Computed values

crystal & space group & method & result \\
\hline
Ca2AgZn2P3 & P63/mmc & r²SCAN & imaginary dielectric function ε_2 (interband only) at 0.5 eV 0.09; imaginary dielectric function ε_2 (interband only) at 0.75 eV 0.07; imaginary dielectric function ε_2 (interband only) at 1 eV 0.11; imaginary dielectric function ε_2 (interband only) at 1.25 eV 0.27; imaginary dielectric function ε_2 (interband only) at 1.5 eV 1.3; imaginary dielectric function ε_2 (interband only) at 2 eV 2.2 \\
C19H12ClF3O3 & P-1 & r2SCAN+rVV10 & effective mass of holes at 8° to the a-axis 2.3 m0; hole effective mass m_h* at 10° from the b* axis 11 m0 \\
Ba4HfO6 & R-3c & r²SCAN & E(VB) − E(VB−1) 0.09 eV \\
Sc2Zr & C2/m & r²SCAN & Sc 3d orbital occupancy per atom 1.8; normalized first moment of the occupied Sc 3d projected density of states about E_F -0.94 eV; Zr 4d orbital occupancy per atom 3.2; normalized first moment of the occupied Zr 4d projected density of states about E_F -1.17 eV \\
SrAuScTe3 & P21/m & r2SCAN+rVV10 & DOS effective mass m_d* of the conduction band 0.56 m0; conduction band effective density of states N_c at 300 K 1e+19 cm⁻³; energy of the next conduction band above the lowest one 0.24 eV; hole eff. mass 0.31 m0; DOS effective mass m*_DOS (holes) 0.48 m0; 300 K effective density of valence-band states N_V 8.2e+18 cm⁻³ \\
Th3NpN6 & R-3 & r2SCAN shifted to the HSE06 gap & ordinary refractive index at 589 nm 3.00; c-axis refractive index at 589 nm 2.89 \\
Cu4SnGe & Cmcm & r²SCAN & heat of formation 0.03 eV atom⁻¹ \\
NaZnFe2(PO4)3 & P212121 & r2SCAN+U & sodium electric field gradient (V_zz) 0.61 ×10²¹ V/m²; asymmetry parameter of the electric field gradient at Na 0.98; magnitude of the Na quadrupole coupling constant 1.53 MHz; max. NQR freq. (Na) 0.880 MHz; zinc electric field gradient (V_zz) 3.68 ×10²¹ V/m²; asymmetry parameter of the electric field gradient at Zn 0.46 \\
Zr2VB6 & P6/mmm & r²SCAN & zirconium electric field gradient (V_zz) 3.86 ×10²¹ V/m²; asymmetry parameter of the electric field gradient at Zr 0.01; magnitude of the Zr quadrupole coupling constant 16.4 MHz; max. NQR freq. (Zr) 4.93 MHz; vanadium electric field gradient (V_zz) -0.71 ×10²¹ V/m²; asymmetry parameter of the electric field gradient at V 0.02 \\
Hf2Zr2Ti3 & C2/m & r²SCAN & ħω_p 2.94 eV; v_F,rms 2.47 ×10⁵ m/s; product of resistivity and mean free path 15.1 ×10⁻¹⁶ Ω m²; minimum plasma frequency 2.31 eV; highest plasma frequency ω_p in any direction 3.23 eV; ρλ product along the best axis 12.8 ×10⁻¹⁶ Ω m² \\
LaYTi2O6 & Pmc21 & r2SCAN+U & titanium electric field gradient (V_zz) 6.47 ×10²¹ V/m²; asymmetry parameter of the electric field gradient at Ti 0.75; magnitude of the Ti quadrupole coupling constant 38.6 MHz; max. NQR freq. (Ti) 7.78 MHz \\
In2SiF6 & Fm-3m & r2SCAN shifted to the HSE06 gap & long-wavelength index of refraction 1.72; ε_∞ 2.96; optical constant n at 589 nm 1.77; reciprocal dispersive power 21; direct absorption onset at α = 1 μm⁻¹ 4.70 eV; theoretical onset energy in excess of the band gap E_g 0.01 eV \\
β-chromium oxide hydroxide & Pmn21 & r2SCAN+U & electron mass parallel to the c-axis 1.4 m0; electron effective mass along [010] 1.6 m0; electron m* (∥ a) 3.5 m0 \\
Tl3In2I5 & C2/m & r2SCAN+rVV10 & Tl 6s orbital occupancy per atom 2.0; centre of gravity of the occupied Tl 6s states with respect to the top of the valence band -4.78 eV; Tl 6p orbital occupancy per atom 0.9; In 5s orbital occupancy per atom 1.9; centre of gravity of the occupied In 5s states with respect to the top of the valence band -3.06 eV; In 5p orbital occupancy per atom 1.0 \\
ZrPd5As & P4/mmm & r²SCAN & modulus of rigidity 51.2 GPa; Young's modulus (Y) 139 GPa; Poisson ratio 0.36; density ρ 10.1 g cm⁻³; B 166 GPa; universal elastic anisotropy (A_U) 0.43 \\
WCoP8 & P-31c & r²SCAN & modulus of rigidity 128 GPa; Young's modulus (Y) 303 GPa; Poisson ratio 0.18; density ρ 5.62 g cm⁻³; B 160 GPa; universal elastic anisotropy (A_U) 0.13 \\
AgMgVCl6 & P-31c & r2SCAN+U & volume per atom 22.6 Å³ per atom \\
zirconium silicon sulfide & P4/nmm & r²SCAN & Zr 4d orbital occupancy per atom 3.0; normalized first moment of the occupied Zr 4d projected density of states about E_F -3.81 eV; Si 3p orbital occupancy per atom 2.8; normalized first moment of the occupied Si 3p projected density of states about E_F -4.11 eV; S 3p orbital occupancy per atom 4.6; normalized first moment of the occupied S 3p projected density of states about E_F -4.66 eV \\
Sr8P5Se & I-4 & r2SCAN+rVV10 & bulk elastic modulus 44 GPa \\
ScZr2Fe & Pnma & r²SCAN & Sc 3d PDOS at E_F (states/eV/Sc atom) 0.85; Zr 4d PDOS at E_F (states/eV/Zr atom) 1.00; Fe 3d PDOS at E_F (states/eV/Fe atom) 0.77 \\
Sc4Ru3Ga & R-3m & r²SCAN & avg. Bader vol. (Sc) 10.3 Å3; avg. Bader vol. (Ru) 23.9 Å3; avg. Bader vol. (Ga) 21.2 Å3 \\
La7HgBr12 & R-3 & r2SCAN+rVV10 & formation energy relative to the convex hull 45 meV atom⁻¹; cohesive energy 4.29 eV atom⁻¹; density ρ 5.23 g cm⁻³; heat of formation with spin-orbit effects included -1.896 eV atom⁻¹ \\
C18H8O2S2 & P21/c & r2SCAN+rVV10 & DOS effective mass m_d* of the conduction band 2.9 m0; conduction band effective density of states N_c at 300 K 1.3e+20 cm⁻³; energy of the next conduction band above the lowest one 0.00 eV; hole eff. mass 1.6 m0; DOS effective mass m*_DOS (holes) 2.8 m0; 300 K effective density of valence-band states N_V 1.2e+20 cm⁻³ \\
Dy6CrSi2S14 & P1 & r²SCAN & Dy 5d orbital occupancy per atom 1.8; Cr 3d orbital occupancy per atom 4.8; centre of gravity of the occupied Cr 3d states with respect to the top of the valence band -2.43 eV; Si 3p orbital occupancy per atom 2.2; S 3p orbital occupancy per atom 4.7; centre of gravity of the occupied S 3p states with respect to the top of the valence band -4.16 eV \\